With HSE06 on r²SCAN geometries, we obtain for an O atom (bonded to 2 In and 2 Zn; 2.88 Å from the defect) at an O vacancy (charge +2; the missing O was bonded to 2 In and 2 Zn; nearest metals In at 2.2 Å, Zn at 2.3 Å, Zn at 2.5 Å, In at 2.7 Å and Zn at 2.9 Å) in amorphous indium zinc oxide with an atomic In:Zn ratio of 1:1 (remark: such values missed their lab check; a learned potential made the glass; includes a lasting rearrangement of the glass) a NQCC C_Q for ¹⁷O of -1.94 MHz.
With HSE06 on r²SCAN geometries, we obtain for an O atom (bonded to 2 In and 2 Ga; 3.89 Å from the defect) at an O vacancy (charge +2; the missing O was bonded to 2 In and 2 Zn; nearest metals Zn at 2.1 Å, In at 2.2 Å, In at 2.6 Å, Zn at 2.8 Å and Zn at 3.1 Å) in amorphous In-Ga-Zn oxide (In:Ga:Zn = 5:1:6) (remark: such values missed their lab check; a learned potential made the glass) a NQCC C_Q for ¹⁷O of 2.80 MHz.
Calculations on an O atom (bonded to 1 In and 2 Ga; 3.41 Å from the defect) at interstitial H (charge -1; as a hydroxyl; nearest metals Ga at 2.4 Å, Ga at 2.6 Å, In at 2.6 Å, Ga at 2.7 Å and In at 3.0 Å) in amorphous indium gallium oxide with an atomic In:Ga ratio of 1:2 with HSE06 on r²SCAN geometries (remark: such values missed their lab check; a learned potential made the glass; metals trap two of the electrons, and in HSE06 such forms are almost never as stable as charge +1) yield a NQCC C_Q for ¹⁷O of 2.54 MHz.
Calculations on an O atom (of a hydroxyl; neighbours Ga at 1.91 Å (which has 4 O), Ga at 1.93 Å (4 O); H at 0.980 Å; 0.98 Å from the defect) at interstitial H (charge -1; as a hydroxyl; nearest metals Ga at 2.4 Å, Ga at 2.4 Å, Zn at 2.6 Å, Ga at 3.2 Å and Ga at 3.3 Å) in amorphous phase of InGaZnO4 (3 K/ps quench) with HSE06 on r²SCAN geometries (remark: such values missed their lab check; a learned potential made the glass; it may ionize in a larger cell; metals trap two of the electrons, and in HSE06 such forms are almost never as stable as charge +1) yield a NQCC C_Q for ¹⁷O of 7.31 MHz and an electric field gradient asymmetry parameter of 0.66.
Calculations on an O atom (bonded to 4 In at 2.17 to 2.22 Å) in amorphous indium zinc oxide with an atomic In:Zn ratio of 5:1 (quenched structure 6, no defects) with HSE06 on r²SCAN geometries (remark: such values missed their lab check; a learned potential made the glass) yield a NQCC C_Q for ¹⁷O of -1.62 MHz.
Calculations on an O atom (bonded to 3 In and 1 Zn; 3.21 Å from the defect) (the lower in coupling of 2 such) at an O vacancy with one H 2.2 Å away (charge -1; as H on metal; the missing O was bonded to 2 In and 1 Zn; the metals nearest to the vacant site are Zn at 1.7 Å, In at 2.0 Å, In at 2.4 Å, Zn at 2.9 Å and Ga at 3.5 Å) in In-Ga-Zn oxide (amorphous, 2:1:2 metal atomic ratio) with LAK on r²SCAN geometries (remark: such values missed their lab check; a learned potential made the glass; metals trap two of the electrons, and in HSE06 such forms are almost never as stable as charge +1; the sign means little, as η is near 1) yield a NQCC C_Q for ¹⁷O of -2.00 MHz.
Calculations on an O atom (bonded to 3 Ga and 1 Zn; 3.47 Å from the defect) at interstitial H (charge -1; as a hydroxyl; nearest metals Ga at 2.4 Å, In at 2.4 Å, Ga at 2.5 Å, Zn at 2.6 Å and Ga at 2.7 Å) in In-Ga-Zn oxide (amorphous, 1:4:1 metal atomic ratio) with HSE06 on r²SCAN geometries (remark: such values missed their lab check; a learned potential made the glass; metals trap two of the electrons, and in HSE06 such forms are almost never as stable as charge +1) yield a NQCC C_Q for ¹⁷O of -1.14 MHz.
Calculations on an O atom (bonded to 2 In and 2 Zn; 3.10 Å from the defect) at an O vacancy holding two H (charge +2; as one H on metal and a hydroxyl; the missing O was bonded to 2 In and 2 Zn; nearest metals Zn at 1.9 Å, In at 2.2 Å, In at 2.5 Å, Zn at 2.6 Å and Ga at 3.3 Å) in In-Ga-Zn oxide (amorphous, 1:1:2 metal atomic ratio) with LAK on r²SCAN geometries (remark: such values missed their lab check; a learned potential made the glass) yield a NQCC C_Q for ¹⁷O of 2.16 MHz.
Calculations on an O atom (bonded to 1 In, 1 Ga and 1 Zn; 3.23 Å from the defect) at interstitial H (charge -1; as a hydroxyl; nearest metals Ga at 2.3 Å, Ga at 2.6 Å, Zn at 2.6 Å, Ga at 2.7 Å and In at 2.9 Å) in amorphous In-Ga-Zn oxide (In:Ga:Zn = 3:2:1) with LAK on r²SCAN geometries (remark: such values missed their lab check; a learned potential made the glass; it may ionize in a larger cell; metals trap two of the electrons, and in HSE06 such forms are almost never as stable as charge +1) yield a NQCC C_Q for ¹⁷O of -3.72 MHz.
Calculations on an O atom (bonded to 4 In; 2.74 Å from the defect) at an O vacancy (charge 0; the missing O was bonded to 4 In; nearest metals In at 1.9 Å, In at 2.1 Å, In at 2.3 Å, In at 2.8 Å and In at 3.9 Å) in glassy In2O3 with LAK on r²SCAN geometries (remark: such values missed their lab check; a learned potential made the glass; the structure isn't a minimum in HSE06; it may ionize in a larger cell) yield a NQCC C_Q for ¹⁷O of 2.24 MHz.
With HSE06 on r²SCAN geometries, we obtain for an O atom (bonded to 2 Ga and 1 Zn at 1.84 to 1.96 Å) (the lower in coupling of 2 such) in amorphous gallium zinc oxide with an atomic Ga:Zn ratio of 2:1 (quenched structure 8, no defects) (remark: such values missed their lab check; a learned potential made the glass) a NQCC C_Q for ¹⁷O of 2.67 MHz.
With r²SCAN, we obtain for an O atom (bonded to 2 In and 2 Zn; 3.07 Å from the defect) at interstitial H (charge -1; as a hydroxyl; nearest metals In at 2.5 Å, In at 2.5 Å, Zn at 2.9 Å, In at 2.9 Å and Zn at 3.0 Å) in In-Ga-Zn oxide (amorphous, 2:1:3 metal atomic ratio) (remark: such values missed their lab check; a learned potential made the glass; metals trap two of the electrons, and in HSE06 such forms are almost never as stable as charge +1; includes a lasting rearrangement of the glass) a NQCC C_Q for ¹⁷O of -2.55 MHz and an electric field gradient asymmetry parameter of 0.16.
Calculations on an O atom (bonded to 1 In, 1 Ga and 2 Zn; 3.38 Å from the defect) at an O vacancy holding one H (charge +1; as H on metal; the missing O was bonded to 2 In, 1 Ga and 1 Zn; nearest metals In at 2.0 Å, Zn at 2.1 Å, In at 2.4 Å, Ga at 3.0 Å and Ga at 3.3 Å) in In-Ga-Zn oxide (amorphous, 1:3:2 metal atomic ratio) with r²SCAN (remark: such values missed their lab check; a learned potential made the glass) yield a NQCC C_Q for ¹⁷O of 3.39 MHz and an electric field gradient asymmetry parameter of 0.48.
Calculations on an O atom (bonded to 3 Ga at 1.85 to 1.89 Å) in glassy Ga2O3 (quenched structure 5, no defects) with HSE06 on r²SCAN geometries (remark: such values missed their lab check; a learned potential made the glass) yield a NQCC C_Q for ¹⁷O of 5.82 MHz.
With HSE06 on r²SCAN geometries, we obtain for an O atom (bonded to 1 In and 3 Zn at 1.95 to 2.12 Å) (the lower in coupling of 2 such) in amorphous indium zinc oxide with an atomic In:Zn ratio of 1:3 (quenched structure 6, no defects) (remark: such values missed their lab check; a learned potential made the glass) a NQCC C_Q for ¹⁷O of -2.78 MHz.
Calculations on an O atom (of a hydroxyl; neighbours Ga at 2.02 Å (which has 5 O), Ga at 2.15 Å (5 O), In at 2.32 Å (6 O); H at 0.991 Å; 0.99 Å from the defect) at interstitial H (charge +1; as a hydroxyl; nearest metals Ga at 2.5 Å, Ga at 2.6 Å, In at 2.8 Å, Ga at 2.8 Å and Ga at 2.8 Å) in amorphous indium gallium oxide with an atomic In:Ga ratio of 1:5 with LAK on r²SCAN geometries (remark: such values missed their lab check; a learned potential made the glass; includes a lasting rearrangement of the glass; the sign means little, as η is near 1) yield a NQCC C_Q for ¹⁷O of -4.41 MHz and an electric field gradient asymmetry parameter of 0.82.